- NbNF in Cmmm: MACE-MPA-0 (machine-learned potential) (remark: without LO-TO splitting) highest zone-center phonon frequency 631 cm-1
- Ru2YSi2 in I4/mmm, P = 12 GPa: PET-OMat-S (machine-learned potential) (remark: without LO-TO splitting) highest zone-center phonon frequency 450 cm-1
- Pb5S2Se2Te in I-4m2: SevenNet-l3i5 (machine-learned potential) (remark: without LO-TO splitting) highest zone-center phonon frequency 179 cm-1
- aluminium thiophosphate in P-42c, (001) in-plane biaxial strain of +3%: rev-vdW-DF2 (remark: without LO-TO splitting) highest zone-center phonon frequency 554 cm-1
- GaInCu2O4 in P-3m1: DFT (LDA) (remark: without LO-TO splitting) highest zone-center phonon frequency 744 cm-1
- hexagonal titanium diboride, (11-20) in-plane biaxial strain of -1%: DFT-r2SCAN (remark: without LO-TO splitting) highest zone-center phonon frequency 920 cm-1
- ZrSSe, isolated sheet: DFT (LDA) (remark: without LO-TO splitting) highest zone-center phonon frequency 324 cm-1
- TiWO4 in Cmmm: CHGNet 0.3.0 (machine-learned potential) (remark: doubtful: it relaxed to a cell whose proportions differ from the given one's by over 8%; without LO-TO splitting) highest zone-center phonon frequency 514 cm-1
- Al3Ni2Ag in P2/m: DFT (LDA) (remark: without LO-TO splitting) highest zone-center phonon frequency 361 cm-1
- Hf2BiKO6 in P4/mmm: MACE-MPA-0 (machine-learned potential) (remark: without LO-TO splitting) highest zone-center phonon frequency 772 cm-1
- AlCu2Ni in F-43m, P = 3 GPa: rVV10 (remark: without LO-TO splitting) highest zone-center phonon frequency 307 cm-1
- LiCs2SbI6 in Fm-3m, (001) in-plane biaxial strain of -0.75%: SevenNet-0 (machine-learned potential) (remark: without LO-TO splitting) highest zone-center phonon frequency 163 cm-1